Simulation summary

Crystal	Symmetry	Case	Functional	Remark	Specific surface energy [J/m²]
ScPd₂Ga (101̄0) surface	P6₃/mmc	3.7 Å film	r2SCAN meta-GGA	-	1.80
SrMg₂InSn (100) surface	I4mm	7.0 Å film	PET-MAD-S 1.6 (machine-learned potential)	-	0.85
PtPd₈ (001) surface	I4/mmm	7.8 Å film	EAM (force field)	-	1.71
linzhiite (FeSi₂)	-	(001) surface, 20.4 Å film	optB88-vdW	doubtful: it includes the strain energy of another functional's geometry	2.09
CdSn₄Te₅ (110) surface	I4	13.9 Å film	PET-OMAD-S (machine-learned potential)	-	0.33
BaCuBi (112̄0) surface	P6̄m2	6.9 Å film	PET-MAD-S 1.6 (machine-learned potential)	-	0.72
Nb₂Te₃ (110) surface	P2₁/m	9.5 Å film	PET-OMat-S (machine-learned potential)	-	0.80
Li2O	Fm-3m	(311) surface, 5.5 Å film	DFT (PBEsol)	-	1.46
Pd₃In (311) surface	Pm3̄m	3.6 Å film	DFT (PBEsol)	-	1.70
TaSn₂ (010) surface	Fddd	4.9 Å film	DFT-LDA	doubtful: it includes the strain energy of another functional's geometry	1.44
BeZnS₂ (110) surface	I4̄2d	5.4 Å film	r2SCAN meta-GGA	-	0.64
Mn₃Ir (111) surface	Pm3̄m	8.2 Å film	rev-vdW-DF2	doubtful: it includes the strain energy of another functional's geometry	2.69
Ir₅Pt (110) surface	P4/mmm	7.7 Å film	HSE06 hybrid DFT	doubtful: it includes the strain energy of another functional's geometry	3.21
Mg₂ZrO₄ (010) surface	C2/m	5.0 Å film	optB86b-vdW	doubtful: it includes the strain energy of another functional's geometry	1.81
AgInSe₂ (112̄0) surface	R3̄m	9.9 Å film	r2SCAN meta-GGA	-	0.55
W₆Ag (101̄0) surface	R3̄	6.9 Å film	PET-OMat-S (machine-learned potential)	-	2.49
EuHBr	P4/nmm	(100) surface, 10.1 Å film	r2SCAN meta-GGA	doubtful: it includes the strain energy of another functional's geometry	0.57
AgCu₅ (100) surface	Cmmm	10.9 Å film	HSE06 hybrid DFT	doubtful: it includes the strain energy of another functional's geometry	1.19
Fe2P2O7	C2/m	(010) surface, 4.0 Å film	r2SCAN meta-GGA	-	0.75
KLaSSe	R3m	(11-20) surface, 10.8 Å film	DFT-LDA	doubtful: it includes the strain energy of another functional's geometry	0.74
MnFe₄PtNi₄ (110) surface	P4mm	7.2 Å film	SevenNet-l3i5 (machine-learned potential)	-	2.02
Ta₂WMo₂ (010) surface	Fmm2	6.8 Å film	EAM (force field)	-	2.21
La3RhAl3Ge2	P-62m	(10-10) surface, 18.7 Å film	HSE06 hybrid DFT	doubtful: it includes the strain energy of another functional's geometry	1.02
CaYSeS	R3m	(11-20) surface, 4.0 Å film	TM	doubtful: it includes the strain energy of another functional's geometry	1.04